DFT results

compound & system & theory & remark & result \\
\hline
amorphous InGaZnO4 & O atom (bonded to 4 Zn; 3.71 Å from the defect) at interstitial H (charge -1; as a hydroxyl; nearest metals Zn at 2.3 Å, Zn at 2.5 Å, Ga at 2.6 Å, Zn at 2.6 Å and Ga at 2.7 Å) & r²SCAN & such values missed their lab check; a learned potential made the glass; metals trap two of the electrons, and in HSE06 such forms are almost never as stable as charge +1 & ¹⁷O quadrupolar coupling constant C_Q -1.89 MHz; electric-field-gradient (EFG) asymmetry η 0.88 \\
clean Si(001)-2×1, with one Ga atom just under the site & reaction PH3(g) → PH2* + H* (dissociative adsorption) at the two atoms of one dimer (bare Si and bare Si), 2.36 nm² cell & RPBE//r²SCAN+rVV10 & not checked against measurements; the adsorbed state is at another site & adsorption energy before reaction, E(adsorbed) − E(separated) -0.71 eV \\
Ta(cyclo[CCHCHCHCH]) adsorbed on Al-terminated Al3Ta(110) & - & rev-vdW-DF2 & - & net adsorbate charge (Bader partitioning of the electron density) -0.85 e; ΔΦ$_{ads}$ at an area of 1.4 nm² per adsorbate -0.05 eV; highest harmonic vibrational frequency of the adsorbate 3143 1/cm \\
aqueous Si(GeH3)2(SiH3)-H & before any attack on the bond shown by the dash & B3LYP-D4/C-PCM & - & d(Si–H) for the bond to the leaving group 1.490 Å \\